DFT results

crystal, symmetry, method, theoretical density [g/cc], average nearest-neighbor distance ⟨dNN⟩ [angstrom]
Ba₄SrPbN₂Bi₂, Cmmm, r²SCAN, 6.705, 2.890